First-principles data

## TlCm5Se8 (space group I-4)
r2SCAN+rVV10 results
energy separation between the spin-up and spin-down valence band maxima: 0.06 eV
opposite-spin conduction band edge above the CBM: 0.09 eV

## CsReF6 (space group R-3)
r²SCAN results
energy separation between the spin-up and spin-down valence band maxima: 3.49 eV
opposite-spin conduction band edge above the CBM: 0.81 eV

## Rb3PuF6 (space group C2)
r2SCAN+U results
energy separation between the spin-up and spin-down valence band maxima: 4.39 eV
opposite-spin conduction band edge above the CBM: 0.17 eV

## LiCe2GaS5 (space group Cmc21)
r²SCAN results
energy separation between the spin-up and spin-down valence band maxima: 1.16 eV
opposite-spin conduction band edge above the CBM: 0.18 eV

## K2UNp2S6 (space group C2/m)
r2SCAN+rVV10 results
energy separation between the spin-up and spin-down valence band maxima: 0.03 eV
opposite-spin conduction band edge above the CBM: 0.81 eV

## C14H13ClCuN2O6 (space group P-1)
r2SCAN+rVV10 results
energy separation between the spin-up and spin-down valence band maxima: 0.11 eV
opposite-spin conduction band edge above the CBM: 1.18 eV

## K2NpPuSe4 (space group P2/m)
r2SCAN+rVV10 results
energy separation between the spin-up and spin-down valence band maxima: 1.75 eV
opposite-spin conduction band edge above the CBM: 1.02 eV

## KCeTe4 (space group P4/nbm)
r2SCAN+rVV10 results
energy separation between the spin-up and spin-down valence band maxima: 0.01 eV
opposite-spin conduction band edge above the CBM: 0.12 eV

## chromium vanadate (CrVO4) (space group P21)
r2SCAN+U results
energy separation between the spin-up and spin-down valence band maxima: 0.97 eV
opposite-spin conduction band edge above the CBM: 0.19 eV

## BaAuPuS3 (space group Cmcm)
r²SCAN results
energy separation between the spin-up and spin-down valence band maxima: 1.26 eV
opposite-spin conduction band edge above the CBM: 0.61 eV

## Cs2EuCl5 (space group Pnma)
r2SCAN+rVV10 results
energy separation between the spin-up and spin-down valence band maxima: 0.29 eV
opposite-spin conduction band edge above the CBM: 4.00 eV

## C4H13N3NiO6V2 (space group P-1)
r2SCAN+rVV10 results
energy separation between the spin-up and spin-down valence band maxima: 0.52 eV
opposite-spin conduction band edge above the CBM: 0.02 eV

## langasite Ba3Fe3NbSi2O14
r2SCAN+U results
energy separation between the spin-up and spin-down valence band maxima: 0.24 eV
opposite-spin conduction band edge above the CBM: 0.11 eV

## YNi3Co4O12 (space group Im-3)
r2SCAN+U results
energy separation between the spin-up and spin-down valence band maxima: 0.01 eV
opposite-spin conduction band edge above the CBM: 0.02 eV

## C4H14F4N2O2V (space group P-1)
r2SCAN+rVV10 results
energy separation between the spin-up and spin-down valence band maxima: 3.07 eV
opposite-spin conduction band edge above the CBM: 0.70 eV

## HgIn2PaI6 (space group R3)
r2SCAN+rVV10 results
energy separation between the spin-up and spin-down valence band maxima: 0.30 eV
opposite-spin conduction band edge above the CBM: 0.53 eV